| Crystal | Space group | Functional | Formation energy [eV per atom] |
|---|---|---|---|
| MnFe3(PO4)4 | Pmn21 | r2SCAN+U | -2.23 |
| AlH2P3O10·2H2O | P2/c | r2SCAN+rVV10 | -1.99 |
| RbKMn2Br6 | C2/c | r2SCAN+U+rVV10 | -1.50 |
| HfTiMoAl | P4mm | r²SCAN | -0.33 |